{"formula": "C on O's site with added H near the interface of amorphous Al2O3 on bixbyite In2O3(001)", "case": "0.4 Å into the amorphous Al2O3 from interface 1", "xc": "HISS", "remark": "one site in one model; the passivant doesn't stay bonded at the defect; includes a wider rearrangement of the stack; an unsure charge correction; the same calculation in HSE06 missed its lab check", "thermodynamic charge transition level ε(+5/-1) above the valence-band maximum of bixbyite In2O3 [eV]": 3.35}